| Compound | Space group | Functional | Remark | Result |
|---|---|---|---|---|
| Sr5LaV2O7N3(101) surface | P21, #4 | r2SCAN | on (101), next to La, N and Sr | r2SCAN dissociative adsorption energy of H2 (adjacent fragments) -0.92 eV |
| orthorhombic Ru2Si3 | - | the study of doping limits (r2SCAN, against HSE06's band edges) | - | n-type Fermi-level pinning position below the conduction band edge 0.04 eV; p-type Fermi-level pinning energy above the valence-band maximum 0.11 eV |
| Ba2Zr2Al7 | P-3m1, #164 | r2SCAN | - | bulk modulus 26 GPa |
| TiO2-II | Pbcn, #60 | r2SCAN+rVV10 (on a learned potential's structures, which DFT didn't relax again where its forces were small, with any size correction from that potential's own relaxations) | - | E_m(V_O) along the lowest-barrier path 1.15 eV |
| Pt7Te | I4/mmm, #139 | r2SCAN+rVV10 | the magnetic order is undecided | largest site-resolved magnetic moment 0.37 μ_B; saturation magnetic polarisation J_s 0.00 T; Fermi-level spin polarization magnitude 0.00 %; min(E_non-FM) − E_FM 0.0 meV per magnetic atom |
| Zn2BeS3(33-1) surface | Cc, #9 | r2SCAN+rVV10 | - | surface energy σ 0.74 J/m^2 |
| MgHf7O6N6 | Pa-3, #205 | r2SCAN | - | hole effective mass in the heaviest direction 1.98 mₑ; energy separation to the next band at the valence band maximum 0.00 eV; minimum energy spacing between the highest and second-highest valence bands near the band edge 0.00 eV; abs(E_v↑ − E_v↓) 0.00 eV |
| Mg2V4B9 | P-3m1 | r2SCAN | - | particle elongation (Gibbs–Wulff construction) 1; flatness of the minimum-surface-energy crystal shape 4.13; fractional area of the dominant set of symmetry-equivalent faces on the Wulff polyhedron 64 %; weighted surface energy of the Wulff shape 1.23 J/m^2; formation energy of a 5 nm nanoparticle -0.494 eV per atom; sphericity of the Wulff shape 0.68 |